Q: What does r2SCAN+rVV10 give for orthorhombic TlAgTe (Pnma, orthorhombic)?
A: The shear modulus is 12 GPa and the tensile modulus is 33 GPa.

Q: What does r2SCAN+rVV10 give for hexagonal Sc3SiN2 (P6_3/mmc, hexagonal)?
A: The shear modulus is 116 GPa and the tensile modulus is 279 GPa.

Q: What does r2SCAN+U give for LaMnSbO6 (P312)?
A: The shear modulus is 61 GPa and the tensile modulus is 161 GPa.

Task: estimate the r²SCAN result for orthorhombic Ti2ZnAl3 (Cmmm, orthorhombic).
Answer: shear modulus 87 GPa and tensile modulus 210 GPa

Task: estimate the r²SCAN result for orthorhombic CaCoPt2Si2 (Cmmm, orthorhombic).
Answer: shear modulus 93 GPa and tensile modulus 237 GPa

Task: estimate the r²SCAN result for hexagonal CaZn2 (P6_3/mmc, hexagonal).
Answer: shear modulus 35 GPa and tensile modulus 87 GPa

Task: estimate the r²SCAN result for hexagonal La7Pd3 (P6_3mc, hexagonal).
Answer: shear modulus 11 GPa and tensile modulus 32 GPa

Task: estimate the r²SCAN result for Zr3Si (P42/n).
Answer: shear modulus 59 GPa and tensile modulus 151 GPa

Task: estimate the r2SCAN+rVV10 result for LaAg3Sn2 (C2/m).
Answer: shear modulus 29 GPa and tensile modulus 76 GPa

Q: What does r2SCAN+U give for triclinic ZnCo3Fe8O16 (P1, triclinic)?
A: The shear modulus is 72 GPa and the tensile modulus is 193 GPa.

Q: What does PBEsol give for hexagonal V12Al3C8 (P6_3/mcm, hexagonal)?
A: The shear modulus is 161 GPa and the tensile modulus is 387 GPa.

Q: What does r²SCAN give for L12 NbIr3?
A: The shear modulus is 223 GPa and the tensile modulus is 548 GPa.

Task: estimate the r²SCAN result for tetragonal Cu2BeSnTe4 (I-4, tetragonal).
Answer: shear modulus 27 GPa and tensile modulus 70 GPa

Task: estimate the r²SCAN result for TiTa3Nb3 (P21/m).
Answer: shear modulus 41 GPa and tensile modulus 114 GPa

Q: What does r²SCAN give for tetragonal CaCo2Si3 (I4/mmm, tetragonal)?
A: The shear modulus is 69 GPa and the tensile modulus is 175 GPa.

Task: estimate the r2SCAN+U result for monoclinic Al2V2O7 (C2/c, monoclinic).
Answer: shear modulus 56 GPa and tensile modulus 148 GPa

Q: What does r²SCAN give for tetragonal Nb4CoSi (P4/mcc, tetragonal)?
A: The shear modulus is 109 GPa and the tensile modulus is 276 GPa.

Task: estimate the r²SCAN result for triclinic Mn6Ga29 (P-1, triclinic).
Answer: shear modulus 52 GPa and tensile modulus 127 GPa

Task: estimate the r²SCAN result for DyMgCo (Cmcm).
Answer: shear modulus 28 GPa and tensile modulus 73 GPa

Task: estimate the r²SCAN result for layered perovskite distrontium iridium tetroxide.
Answer: shear modulus 54 GPa and tensile modulus 143 GPa

Task: estimate the r2SCAN+rVV10 result for tetragonal ordered Mg0.5Hg0.5S (I-42d, tetragonal).
Answer: shear modulus 17 GPa and tensile modulus 46 GPa

Q: What does r²SCAN give for monoclinic MgGaGeN3 (Cc, monoclinic)?
A: The shear modulus is 98 GPa and the tensile modulus is 247 GPa.

Task: estimate the r²SCAN result for C6H5N3 (Pna21).
Answer: shear modulus 3 GPa and tensile modulus 7 GPa

Task: estimate the r²SCAN result for trigonal SrZn2Sb2 (P-3m1, trigonal).
Answer: shear modulus 19 GPa and tensile modulus 51 GPa